non-crystalline Si$_4$O$_5$N$_2$, one NH3 molecule, at the migration bottleneck of one glass model, inside a ring with 6 Si, 1 N and 5 O members, centred 1.67 Å from the nearest atom before gas insertion, tightest contact 1.78 Å from guest H to host O by transition-state theory on r2SCAN+rVV10 (remark: not checked against measurements; a learned potential made the glass; may hold only below about 10^-3 Pa; uncertain by an order of magnitude or more; a real film may be far more permeable) → log₁₀ gas permeability in mol·m/(m²·s·Pa), that cell, dilute limit, 25 °C -33.5
SiC (F-43m), As on C's site at the intrinsic stacking fault on (111), charge +1 by r2SCAN (VASP) (remark: not checked against measurements; uncertain by about 0.01 eV from the potential step across the fault) → dopant segregation energy at the site closest to the fault plane, taken from the side of the polar fault with the lower dopant energy, negative values meaning segregation is favored 0.135 eV, minimum segregation energy over sites near the planar fault, for the side of the polar fault on which the defect has the lower energy, negative if bound to the fault -0.044 eV